DFT results

- CoSi2, densely packed step exposing a triangular microfacet (step B) on the (111) facet, CaF2 type, unreconstructed, intact Si-Co-Si terrace layer, step height 1 layer, vicinal plane (331), terrace width 7.6 Å, 3rd lowest-energy edge (PBEsol, midpoint μ), min. CN = 4 at Co, ΔN_Si = −1 per period vs. bulk + terraces: LDA on rescaled PBEsol geometries (remark: the same calculation in r2SCAN+rVV10 missed its lab check) step formation energy per period (chemical potentials midway between the pure elements' limits) 1745 meV, step formation energy per length (chemical potentials midway between the pure elements' limits) 466.7 meV/Å, step formation energy per period (Co-rich, at pure Co's chemical potential) 1283 meV, step formation energy per period (Si-rich, at pure Si's chemical potential) 2206 meV
- a-In–Ga–Zn–O with cation ratio In:Ga:Zn = 10:1:1, O atom (of a hydroxyl; neighbours In at 2.18 Å (which has 5 O), In at 2.19 Å (5 O); H at 0.982 Å; 0.98 Å from the defect) at interstitial H (charge +1; as a hydroxyl; nearest metals In at 2.6 Å, In at 2.6 Å, In at 3.0 Å, In at 3.1 Å and In at 3.2 Å): HSE06 ΔSCF on r²SCAN geometries (remark: a learned potential made the glass; includes a lasting rearrangement of the glass; without the cell's charged background, about 0.2 eV higher per unit of positive charge) core-level O 1s binding-energy shift (relative to its element's mean in the defect-free film) 1.10 eV